Computed values

Task: estimate the MS-B86bl result for neutral antisite Ti on the Ga sublattice (TiGa) in Ti-Rh-Pd-Ga compound TiRhPdGa (space group I4̄m2) (32-atom cell, chemical potentials of the pure elements) (remark: doubtful: it includes the strain energy of another functional's geometry).
Answer: formation energy E_f 0.96 eV

Q: What does DFT (r2SCAN) give for a neutral N interstitial (Nᵢ) in Pd-Au-Al compound PdAu₃Al (space group C2/m) (30-atom cell, chemical potentials of the pure elements)?
A: The formation energy E_f is 1.60 eV.

Q: What does hybrid DFT (HSE06) give for a neutral Cu-on-Ti antisite in TiMoCu (space group P4/nmm) (24-atom cell, from the pure elements) (remark: doubtful: it includes the strain energy of another functional's geometry)?
A: The formation energy E_f is 1.50 eV.

Q: What does DFT (LDA) give for a neutral Te monovacancy (VTe) (next to 1 Mn and 2 Ti) in a sheet of Ti₂MnTe₆ (titanium manganese telluride) (27-atom cell, chemical potentials of the pure elements) (remark: doubtful: it includes the strain energy of another functional's geometry)?
A: The formation energy E_f is 1.91 eV.

Q: What does DFT-PBEsol give for a neutral Al monovacancy (VAl) in La₂Rh₄AlGe₃ (lanthanum rhodium aluminum germanide) (space group P4̄m2) (40-atom cell, chemical potentials of the pure elements)?
A: The formation energy E_f is 1.78 eV.

Task: estimate the MS-PBEl result for a neutral Ar interstitial (Arᵢ) in BaHf₄S₈ (barium hafnium sulfide) (space group R3̄m) (26-atom cell, chemical potentials of the pure elements) (remark: doubtful: it includes the strain energy of another functional's geometry).
Answer: formation energy E_f 0.81 eV

Q: What does PET-MAD-S 1.6 (machine-learned potential) give for neutral antisite Ge on the Ga sublattice (GeGa) (site 3 of 3) in Sr₂ZnGa₄Ge₃ (strontium zinc gallium germanide) (space group P4̄m2) (30-atom cell, chemical potentials of the pure elements)?
A: The formation energy E_f is 0.35 eV.

Task: estimate the SG4 result for a neutral Y-on-Pt antisite in La2YPt2 (space group P4/mbm) (30-atom cell, from the pure elements) (remark: doubtful: it includes the strain energy of another functional's geometry).
Answer: formation energy E_f 3.18 eV

Q: What does MACE-MPA-0 (machine-learned potential) give for a neutral native Cd interstitial (Cdᵢ) in Cd5 S1 Te5 Zn1 (space group Pmm2) (24-atom cell, chemical potentials of the pure elements)?
A: The formation energy E_f is 1.35 eV.

Task: estimate the DFT-PBEsol result for a neutral Sn-on-Rh antisite (site 3 of 3) in La2Rh4CuSn3 (space group P-4m2) (30-atom cell, from the pure elements).
Answer: formation energy E_f 0.50 eV

Task: estimate the PET-OMat-S (machine-learned potential) result for a neutral S vacancy (site 5 of 8) in BeCdZn2S4 (space group Cm) (32-atom cell, from the pure elements).
Answer: formation energy E_f 2.40 eV

Q: What does vdW-DF3-opt1 give for a neutral Pt monovacancy (VPt) (next to 1 Ge, 4 Pt and 5 Si) in Ge3 Pd1 Pt7 Si5 (space group Pm) (32-atom cell, chemical potentials of the pure elements) (remark: doubtful: it includes the strain energy of another functional's geometry)?
A: The formation energy E_f is 1.82 eV.